formula, system, theory, remark, result
"H interstitial in a monoclinic HfO2(010) stack sandwiched between TiN(001) electrodes, with 3.7 more O atoms per nm²", "defect in the m-HfO2 layer, 5.6 Å away from the electrode's terminating plane at interface 1, at a density of 9.4 × 10¹³ cm⁻²", LAK, one site in one model, number of Bader electrons that the electrode gains from the defect 0.59; Bader charge of the H atom 0.62 e
interstitial B in a stack of amorphous Al2O3 between Ru(0001) electrodes, "1.5 Å from the electrode's outer plane at interface 1, 10.5×10¹³ per cm²", LAK, one site in one model, number of Bader electrons that the electrode gains from the defect 0.87; Bader charge of the B atom 1.48 e